Relaxed structures from a DFT study of an ordered monolayer of the carboxylic acid C19H38O2 (R-COOH → RCOO* + H*, R = octadecyl, H* on a surface anion) on bare rutile SnO2(110)

They can include metastable forms, forms that only their symmetry keeps from distorting, and reference structures, such as a clean host or a free molecule. Many lattices were held, and may come from another functional. Learned potentials proposed many of the starting structures, and made any amorphous part.

A slab (38 C, 76 H, 52 O and 24 Sn atoms), relaxed in rev-vdW-DF2 with the first 36 atoms held:
190
Lattice="7.8635 5.4987 0 -3.8451 5.4987 0 0 0 60" pbc="T T F"
O 0.697 4.582 1
O 3.318 6.415 1
O 5.939 8.248 1
Sn -0.614 3.666 2.164
Sn 2.007 5.498 2.164
Sn 4.628 7.331 2.164
O 0.594 1.937 2.285
O 3.216 3.77 2.285
O -1.823 5.394 2.286
O 5.837 5.603 2.285
O 0.799 7.226 2.286
O 3.42 9.059 2.286
Sn 2.619 1.833 2.57
Sn 5.24 3.666 2.57
Sn 7.861 5.499 2.57
O 0.697 4.582 3.616
O 3.318 6.415 3.616
O 5.939 8.248 3.616
O 2.619 1.833 4.556
O 5.24 3.666 4.556
O 7.861 5.499 4.556
Sn 0.696 4.582 5.634
Sn 3.317 6.415 5.634
Sn 5.939 8.248 5.634
O 0.139 2.589 5.745
O 2.76 4.421 5.745
O -1.367 4.743 5.744
O 5.381 6.254 5.745
O 1.254 6.576 5.744
O 3.875 8.409 5.744
Sn 1.308 0.917 5.898
Sn 3.929 2.749 5.898
Sn 6.551 4.582 5.898
O 2.619 1.833 7.166
O 5.24 3.666 7.166
O 7.861 5.499 7.166
O -1.921 2.755 7.767
O 0.694 4.583 7.776
O 3.314 6.416 7.768
Sn -0.61 3.671 9.091
Sn 2.003 5.497 9.1
Sn 4.627 7.332 9.088
O 0.568 1.984 9.215
Sn 5.235 3.666 9.244
O 3.174 3.815 9.163
O -1.79 5.356 9.217
O 5.809 5.653 9.177
O 0.827 7.176 9.169
O 3.455 9.018 9.186
Sn 2.626 1.839 9.264
Sn 7.86 5.5 9.254
O -1.91 2.76 10.423
O 3.317 6.4 10.431
O 0.687 4.582 10.474
O 2.655 1.861 11.34
O 5.203 3.653 11.269
O 7.856 5.502 11.33
O 5.409 6.254 12.439
O 3.882 8.402 12.42
Sn 3.343 6.404 12.502
Sn 5.922 8.231 12.482
Sn 1.315 0.936 12.593
O 2.749 4.435 12.624
Sn 0.693 4.596 12.559
O 1.291 6.566 12.616
Sn 2.662 10.035 12.632
O 0.106 2.595 12.651
O -1.386 4.712 12.666
Sn 0.135 8.277 12.74
O -0.001 0.018 14.004
O 2.586 1.817 13.987
O 1.441 9.182 13.975
O 0.785 4.546 14.642
H -3.375 4.943 14.647
O 3.706 6.625 14.61
O 5.522 8.047 14.642
H -1.006 6.611 14.723
C 4.6 7.33 15.193
C -0.03 4.66 15.643
O -0.951 5.515 15.736
H -0.047 2.676 16.33
H 2.329 3.572 16.265
C 0.228 3.664 16.745
H 4.641 5.146 16.679
C 4.524 7.327 16.7
H 7.039 5.862 16.809
H 3.467 7.535 16.938
H 5.142 8.147 17.096
C 1.701 3.632 17.171
C 4.93 5.979 17.345
H 1.746 1.511 17.553
H -0.439 3.876 17.594
H 0.264 7.85 17.601
H 1.96 4.581 17.678
C 6.411 5.886 17.722
H 2.626 9.243 18.047
C 2.005 2.448 18.081
H -2.853 4.614 18.248
H 4.331 5.859 18.266
H 6.702 6.803 18.271
C -0.375 7.886 18.506
C 2.869 10.169 18.601
H -0.313 5.755 18.838
H 1.363 2.488 18.983
H 3.743 3.319 19.04
H 2.056 6.626 19.004
C 4.313 10.113 19.109
C -0.072 6.681 19.392
H 6.03 4.681 19.473
H 4.367 7.971 19.455
H -1.127 3.366 19.682
H -3.327 5.543 19.669
C 1.373 6.625 19.879
C 4.594 8.904 20.006
H 1.451 4.483 20.169
H -0.749 6.691 20.27
H 3.801 5.388 20.43
H 1.61 7.547 20.445
C -1.834 3.344 20.535
C 1.661 5.403 20.748
H 6.112 6.694 20.791
H 3.891 8.915 20.863
H 0.594 2.092 21.08
H -1.619 4.258 21.123
C 3.091 5.353 21.28
C 6.314 7.605 21.388
H 3.178 3.204 21.52
H 0.953 5.387 21.601
H 5.518 4.107 21.814
C -0.119 2.051 21.927
H 3.295 6.263 21.878
C 3.377 4.112 22.123
H 5.601 7.571 22.236
H 3.987 10.897 22.165
H 0.083 2.958 22.53
H -1.531 6.286 22.452
C 4.805 4.063 22.661
C 0.171 0.806 22.768
H 1.05 7.411 22.896
H 2.663 4.071 22.97
H 3.389 8.304 23.198
H 5.003 4.97 23.265
C -2.242 6.249 23.302
C 1.247 8.318 23.501
H -2.16 4.098 23.554
H 7.325 6.262 23.618
H 0.188 4.98 23.824
H 1.808 1.66 23.901
C 2.674 8.27 24.044
C -1.952 5.009 24.149
H 2.75 6.122 24.305
H 0.531 8.275 24.345
H 5.097 6.997 24.584
H 2.872 9.183 24.638
C -0.518 4.955 24.678
C 2.957 7.035 24.898
H -0.434 2.807 24.953
H -2.659 4.976 25.002
H 1.911 3.706 25.197
H -0.308 5.871 25.263
C 4.386 6.981 25.434
C -0.225 3.724 25.538
H 4.448 4.837 25.714
H 2.245 7.006 25.747
H 6.802 5.733 25.996
H 4.596 7.898 26.018
C 1.212 3.681 26.057
H 1.306 1.535 26.347
C 4.66 5.752 26.301
H -0.926 3.698 26.395
H -0.197 7.946 26.54
H 1.42 4.6 26.638
C 6.088 5.688 26.842
C 1.522 2.457 26.921
H 3.946 5.738 27.148
H 2.322 9.037 27.053
C 2.969 2.422 27.414
H 4.687 9.922 27.379
H 6.292 6.588 27.454
H -0.743 5.763 27.727
C 2.525 9.932 27.671
H 0.836 2.438 27.791
H 3.181 3.346 27.984
C 3.956 9.878 28.204
C -0.554 6.701 28.276
H 5.656 4.386 28.514
H 0.502 6.698 28.593
H 4.146 8.952 28.77
H 4.165 10.731 28.87
H -1.176 6.682 29.185

A slab (48 O and 24 Sn atoms), relaxed in rev-vdW-DF2 with the first 36 atoms held:
72
Lattice="-9.0874 1.8329 0 1.2239 -7.3316 0 0 0 60" pbc="T T F"
O -0.701 -4.583 1
O -7.167 -0.917 1
O -4.546 0.916 1
Sn -2.011 -5.499 2.164
Sn 0.61 -3.666 2.164
Sn -5.856 0 2.164
O -5.841 -5.604 2.286
O -3.22 -3.771 2.286
O -7.269 -3.562 2.285
O -0.599 -1.938 2.286
O -4.648 -1.729 2.285
O -2.027 0.104 2.285
Sn -5.245 -3.666 2.57
Sn -2.623 -1.833 2.57
Sn -0.002 0 2.57
O -0.701 -4.583 3.616
O -7.167 -0.917 3.616
O -4.546 0.916 3.616
O -5.245 -3.666 4.556
O -2.624 -1.833 4.556
O -0.003 0 4.556
Sn -0.701 -4.582 5.634
Sn -7.167 -0.917 5.634
Sn -4.546 0.916 5.634
O -1.258 -6.576 5.745
O -2.765 -4.422 5.744
O -7.725 -2.91 5.745
O -0.144 -2.589 5.744
O -5.103 -1.077 5.745
O -6.61 1.077 5.744
Sn -6.555 -4.582 5.898
Sn -3.934 -2.749 5.898
Sn -1.313 -0.916 5.898
O -5.245 -3.666 7.166
O -2.623 -1.833 7.166
O -0.002 0 7.166
O -0.687 -4.6 7.744
O -7.154 -0.933 7.744
O -4.532 0.898 7.744
Sn -2.006 -5.503 9.027
Sn -8.473 -1.837 9.027
Sn -5.851 -0.004 9.027
O -5.798 -5.661 9.148
O -3.177 -3.829 9.148
O -0.556 -1.996 9.149
O -7.302 -3.51 9.213
O -4.681 -1.677 9.21
O -2.06 0.156 9.214
Sn -5.235 -3.676 9.298
Sn -2.614 -1.843 9.296
Sn -9.08 1.823 9.296
O -3.34 -6.387 10.391
O -0.719 -4.552 10.39
O -7.185 -0.887 10.391
O -5.196 -3.727 11.347
O -2.574 -1.897 11.345
O -9.041 1.771 11.345
Sn -3.318 -6.412 12.397
Sn -0.696 -4.579 12.396
Sn -7.163 -0.914 12.396
O -1.281 -6.533 12.614
O -7.747 -2.868 12.617
O -5.127 -1.034 12.618
Sn -6.545 -4.584 12.821
O -2.713 -4.486 12.792
Sn -3.924 -2.752 12.822
O -0.092 -2.653 12.792
Sn -1.303 -0.919 12.815
O -6.559 1.014 12.786
O 1.196 -7.287 14.011
O -5.269 -3.619 14.015
O -2.647 -1.783 14.011

A slab (19 C, 38 H, 34 O and 16 Sn atoms), relaxed in rev-vdW-DF2 with the first 24 atoms held:
107
Lattice="5.2423 3.6658 0 -3.8451 5.4987 0 0 0 60" pbc="T T F"
O 0.697 4.582 1
O 3.318 6.415 1
Sn -0.614 3.666 2.164
Sn 2.007 5.498 2.164
O 0.594 1.937 2.285
O 3.216 3.77 2.285
O -1.823 5.394 2.286
O 0.799 7.226 2.286
Sn 2.619 1.833 2.57
Sn 5.24 3.666 2.57
O 0.697 4.582 3.616
O 3.318 6.415 3.616
O 2.619 1.833 4.556
O 5.24 3.666 4.556
Sn 0.696 4.582 5.634
Sn 3.317 6.415 5.634
O 0.139 2.589 5.745
O 2.76 4.421 5.745
O -1.367 4.743 5.744
O 1.254 6.576 5.744
Sn 1.308 0.917 5.898
Sn 3.93 2.749 5.898
O 2.619 1.833 7.166
O 5.24 3.666 7.166
O -1.92 2.764 7.766
O 0.68 4.583 7.772
Sn -0.616 3.666 9.112
O 3.189 3.821 9.149
Sn 2.009 5.499 9.065
Sn 2.62 1.839 9.237
O 0.557 1.979 9.191
O -1.797 5.347 9.215
O 0.836 7.183 9.187
Sn 5.234 3.665 9.279
O 0.737 4.579 10.444
O 3.305 6.383 10.432
O 2.625 1.891 11.264
O 5.185 3.668 11.371
O -1.364 4.746 12.372
O 0.124 2.581 12.494
Sn -1.916 2.767 12.494
Sn 0.693 4.577 12.515
Sn -2.499 6.438 12.621
Sn 3.877 2.722 12.713
O 1.281 6.556 12.694
O 2.753 4.469 12.76
O -3.814 5.484 14.047
O -1.246 7.281 13.951
O -1.661 3.186 14.64
O 0.323 4.357 14.626
H -3.354 4.826 14.614
C -0.656 3.773 15.2
H 1.861 2.598 16.26
C -0.674 3.806 16.711
H 1.145 4.945 16.887
H -1.392 4.607 16.98
H -1.126 2.861 17.056
H 0.399 7.174 17.249
C 1.65 2.885 17.308
C 0.68 4.066 17.363
H 3.468 4.041 17.475
H 1.184 2.005 17.796
C 2.952 3.232 18.032
C 0.069 7.564 18.231
H 0.507 4.335 18.419
H -3.388 5.08 18.546
H 2.551 6.309 18.492
H -0.467 6.73 18.729
H 2.707 3.657 19.025
C 1.281 7.958 19.078
C 2.215 6.802 19.422
H -0.462 2.063 19.471
H -1.317 4.424 19.733
H 1.655 6.028 19.982
H 0.928 8.431 20.015
C -1.811 3.571 20.239
H 1.795 1.403 20.481
C -0.791 2.454 20.453
H 0.918 3.749 20.752
H 3.962 5.267 20.965
H -2.145 3.962 21.22
C 0.43 2.893 21.259
C 1.453 1.778 21.465
H 0.144 6.143 21.625
H 3.191 3.032 21.77
H 0.961 0.918 21.961
H 0.101 3.276 22.245
C 2.66 2.213 22.295
H 2.339 5.497 22.645
C -0.208 6.575 22.582
H 1.499 7.859 22.928
H -0.744 5.757 23.103
H 2.31 2.645 23.251
C 0.997 7.002 23.42
H -0.669 1.175 23.578
C 2.009 5.878 23.631
H -1.529 3.503 23.967
H 1.509 5.025 24.131
C 3.234 6.291 24.446
H 0.65 7.379 24.401
C -0.979 1.504 24.587
H 0.743 2.79 24.959
H 3.781 4.291 25.054
H 0.997 1.094 25.435
C 0.252 1.905 25.398
H 2.915 6.63 25.451
H -0.02 2.16 26.435

A slab (19 C, 38 H, 34 O and 16 Sn atoms), relaxed in rev-vdW-DF2 with the first 24 atoms held:
107
Lattice="-6.4663 3.6658 0 -5.2423 -3.6658 0 0 0 60" pbc="T T F"
O -7.167 -0.917 1
O -4.546 0.916 1
Sn -5.856 0 2.164
Sn -3.235 1.833 2.164
O -4.648 -1.729 2.285
O -9.686 -0.105 2.286
O -2.027 0.104 2.285
O -7.065 1.728 2.286
Sn -2.623 -1.833 2.57
Sn -0.002 0 2.57
O -7.167 -0.917 3.616
O -4.546 0.916 3.616
O -2.624 -1.833 4.556
O -0.003 0 4.556
Sn -7.167 -0.917 5.634
Sn -4.546 0.916 5.634
O -5.103 -1.077 5.745
O -9.231 -0.756 5.744
O -2.482 0.756 5.745
O -6.61 1.077 5.744
Sn -3.934 -2.749 5.898
Sn -1.313 -0.916 5.898
O -2.623 -1.833 7.166
O -0.002 0 7.166
O -7.18 -0.909 7.77
O -4.56 0.949 7.771
Sn -8.485 -1.818 9.109
Sn -5.865 0.01 9.073
Sn -5.255 -3.65 9.233
O -4.68 -1.668 9.156
O -9.654 -0.134 9.208
O -2.075 0.162 9.156
O -7.048 1.691 9.218
Sn -2.635 -1.814 9.275
O -7.133 -0.923 10.448
O -4.558 0.891 10.439
O -5.294 -3.593 11.259
O -2.671 -1.742 11.361
O -9.252 -0.717 12.337
Sn -7.2 -0.906 12.523
Sn -4.568 0.968 12.5
Sn -3.99 -2.729 12.649
O -2.511 0.789 12.569
Sn -1.285 -0.853 12.668
O -6.629 1.067 12.653
O -5.139 -0.999 12.763
O -11.686 0.006 13.936
O -9.066 1.82 14.035
H -8.565 1.131 14.535
O -4.293 1.281 14.616
O -7.871 -0.805 14.67
C -8.896 -1.424 15.161
H -6.16 2.301 15.773
C -9.435 -0.93 16.49
H -9.363 0.173 16.48
C -5.636 2.284 16.741
H -1.85 -0.856 16.759
H -5.647 1.238 17.092
H -5.131 -3.105 17.35
H -8.742 -1.262 17.287
C -6.412 3.179 17.704
C -1.414 -0.911 17.777
H -4.154 -0.483 17.756
H -7.938 1.69 18.08
H -2.209 0.99 18.432
C -2.264 -0.075 18.731
H -5.963 3.163 18.716
C -3.724 -0.527 18.777
H -6.485 -0.174 18.797
H -3.764 -1.593 19.074
H -4.572 1.357 19.43
C -4.589 0.292 19.733
C -6.038 -0.191 19.812
H -1.833 -0.123 19.75
H -8.803 0.191 19.827
H -6.053 -1.25 20.13
H -6.877 1.7 20.45
H -4.141 0.262 20.747
C -8.354 0.166 20.841
C -6.902 0.638 20.762
H -4.654 -3.089 20.866
H -8.38 -0.894 21.156
H -2.719 -1.604 21.476
H -6.455 0.612 21.776
C -9.212 1.001 21.792
C -10.665 0.533 21.875
H -1.719 0.974 21.914
H -10.691 -0.532 22.173
H -5.006 -1.244 22.554
C -5.046 -2.311 22.846
H -8.761 0.977 22.804
C -6.505 -2.76 22.922
H -4.01 1.326 22.982
H -1.306 -0.164 23.202
H -7.293 -0.873 23.625
H -4.596 -2.363 23.858
C -7.338 -1.942 23.908
C -3.557 1.285 23.992
H -6.327 1.751 24.019
H -3.606 0.223 24.302
H -9.572 -0.472 24.641
H -6.878 -2.008 24.914
C -5.856 1.7 25.016
C -4.392 2.134 24.952
H -5.948 0.66 25.37
H -6.443 2.34 25.694
H -3.945 2.087 25.962

A slab (19 C, 38 H, 34 O and 16 Sn atoms), relaxed in rev-vdW-DF2 with the first 24 atoms held:
107
Lattice="5.2423 3.6658 0 -3.8451 5.4987 0 0 0 60" pbc="T T F"
O 0.697 4.582 1
O 3.318 6.415 1
Sn -0.614 3.666 2.164
Sn 2.007 5.498 2.164
O 0.594 1.937 2.285
O 3.216 3.77 2.285
O -1.823 5.394 2.286
O 0.799 7.226 2.286
Sn 2.619 1.833 2.57
Sn 5.24 3.666 2.57
O 0.697 4.582 3.616
O 3.318 6.415 3.616
O 2.619 1.833 4.556
O 5.24 3.666 4.556
Sn 0.696 4.582 5.634
Sn 3.317 6.415 5.634
O 0.139 2.589 5.745
O 2.76 4.421 5.745
O -1.367 4.743 5.744
O 1.254 6.576 5.744
Sn 1.308 0.917 5.898
Sn 3.93 2.749 5.898
O 2.619 1.833 7.166
O 5.24 3.666 7.166
O 0.714 4.579 7.767
O 3.315 6.398 7.772
Sn -0.611 3.662 9.065
O -1.781 5.346 9.147
Sn 2.012 5.493 9.114
O 0.569 1.983 9.19
O 3.184 3.806 9.218
Sn -3.838 5.493 9.237
O 0.828 7.172 9.191
Sn -1.225 7.32 9.279
O 0.665 4.578 10.431
O -1.91 2.784 10.45
O -3.782 5.473 11.264
O -1.234 7.265 11.37
O 2.773 4.411 12.364
Sn 0.724 4.57 12.487
Sn 3.32 6.398 12.529
O 1.249 6.552 12.506
Sn 0.127 8.265 12.618
O 0.14 2.607 12.692
Sn -2.572 6.361 12.713
O -1.316 4.707 12.767
O 2.619 1.868 14.046
O 5.194 3.651 13.95
H 2.154 2.535 14.598
O 1.199 4.669 14.622
O 2.989 6.123 14.648
C 2.046 5.457 15.199
H 0.567 7.316 16.055
H -2.351 4.606 16.407
H -0.309 0.727 16.594
C 1.849 5.651 16.676
C 1.186 7.032 16.926
H 1.205 4.839 17.038
C -3.061 4.478 17.244
H 2.822 5.603 17.19
C 0.077 0.303 17.541
H 1.836 1.574 17.615
H -0.109 3.125 17.75
H 0.492 6.924 17.776
H -2.468 4.175 18.13
H 4.438 3.768 18.185
C 0.969 1.317 18.257
C 0.235 2.595 18.66
H 2.017 3.78 18.977
H -0.086 5.274 18.975
H -0.685 2.327 19.218
H -2.452 6.343 19.166
C 1.081 3.535 19.517
C 0.358 4.83 19.886
H 2.131 6.068 19.905
H 0.158 7.623 19.959
H 1.397 3.011 20.439
H -0.499 4.599 20.548
C 1.262 5.859 20.562
C 0.555 7.172 20.89
H 4.301 4.497 20.981
H -2.892 4.711 20.971
H 1.684 5.426 21.49
H -0.329 6.965 21.525
C 1.459 8.178 21.599
C 4.61 4.001 21.922
H -0.811 3.077 22.138
H 1.177 1.488 22.183
H 3.673 3.797 22.476
H 1.841 7.729 22.535
C 0.24 1.285 22.74
C -0.448 2.607 23.073
H 1.362 3.779 23.206
H -0.609 5.367 23.193
H 0.548 0.782 23.677
H -1.351 2.405 23.681
C 0.456 3.59 23.815
C -0.221 4.924 24.131
H 1.592 6.092 24.169
H -0.359 7.723 24.187
H 0.814 3.126 24.754
H -1.107 4.746 24.771
C 0.709 5.927 24.814
C 0.033 7.265 25.11
H 0.73 7.983 25.57
H 1.096 5.487 25.752
H -0.819 7.136 25.799
